First-principles data

Compound & Space group & measured & Theory & Result \\
\hline
KAgCl$_{2}$ (potassium dichloroargentate) & P4/mmm, #123 & - & PBEsol & enthalpy of formation -1.13 eV per atom \\
TiO$_{2}$ (titanium dioxide) & P4$_{2}$/nmc, #137 & TiO2 (anatase, I41/amd): refractive index 2.55 (powder); TiO2 (rutile, P42/mnm): electronic permittivity 7.37 (weighted mean over directions), size of the birefringence 0.287 (mean value) & LDA & lowest zone-centre optic mode frequency (negative when imaginary) -117.9 cm⁻¹; direction-averaged optical dielectric constant 8.228; mean long-wavelength refractive index 2.868; birefringence n$_{∥}$ − n$_{⊥}$ relative to the optic axis -0.438 \\